Simulation summary

Crystal  Case  Theory  Remark  ⁶⁷Zn quadrupolar coupling constant C_Q [MHz]
InGaZnO$_4$ (amorphous, low density, 5.24 g/cm³)  Zn atom (bonded to 4 O at 1.96 to 2.05 Å), undefected host, quenched structure no. 8  HSE06 on r2SCAN geometries  such values missed their lab check; a learned potential made the glass; the sign means little, as η is near 1  -13.6